Computed values

Ge at the Σ13 (431)[-111] symmetric tilt grain boundary in bcc Mo, one solute atom per 1.01 nm²; r2SCAN (remark: this method missed its lab check); segregation energy from a substitutional site in bulk Mo (negative if bound) (most stable site): -0.73 eV